We ran PBEsol (partly with r2SCAN force constants) + T-matrix and Boltzmann transport on interstitial Mg in cubic BAs (F-43m) (charge +2, no free-carrier scattering, 1e20 defects/cm³) (remark: the same calculation in r2SCAN missed its lab check on dopants that give free carriers; from a small supercell, whose images affect the defect strongly) and found that its mean phonon-defect scattering rate τ⁻¹ at a frequency of 1.5 THz is 0.15 ns⁻¹, its mean phonon-defect scattering rate τ⁻¹ at a frequency of 2 THz is 0.53 ns⁻¹, its mean phonon-defect scattering rate τ⁻¹ at a frequency of 3 THz is 3.9 ns⁻¹, its mean phonon-defect scattering rate τ⁻¹ at a frequency of 4 THz is 27 ns⁻¹, its mean phonon-defect scattering rate τ⁻¹ at a frequency of 6 THz is 110 ns⁻¹ and its mean phonon-defect scattering rate τ⁻¹ at a frequency of 8 THz is 72 ns⁻¹.
When C on Al's site in zinc-blende AlAs (F-43m) (charge +1, no free-carrier scattering, 1e20 defects/cm³) is calculated with r2SCAN + T-matrix and Boltzmann transport (remark: this method missed its lab check on dopants that give free carriers; the defect's scattering is probably a little low), the mean phonon-defect scattering rate τ⁻¹ at a frequency of 0.5 THz is 0.0050 ns⁻¹, the mean phonon-defect scattering rate τ⁻¹ at a frequency of 1 THz is 0.12 ns⁻¹, the mean phonon-defect scattering rate τ⁻¹ at a frequency of 1.5 THz is 1.0 ns⁻¹, the mean phonon-defect scattering rate τ⁻¹ at a frequency of 2 THz is 6.9 ns⁻¹, the mean phonon-defect scattering rate τ⁻¹ at a frequency of 3 THz is 64 ns⁻¹ and the mean phonon-defect scattering rate τ⁻¹ at a frequency of 4 THz is 89 ns⁻¹.